[DFT (PBEsol)] Zr3Zn (space group Pm-3m, #221): elastic shear modulus = 50 GPa, Young's modulus = 129 GPa
[r2SCAN meta-GGA] W4NiP5 (space group P63/mmc): formation energy per atom = -0.45 eV per atom
[optB86b-vdW] Y2N (space group R-3m): computed energy gap = 0.00 eV
[r2SCAN meta-GGA] Mo3Al2Ge4 (space group C2, #5): theoretical density = 7.77 g/cm3, energy relative to competing phases = 7 meV per atom, DOS(E_F) = 0.51 per eV per atom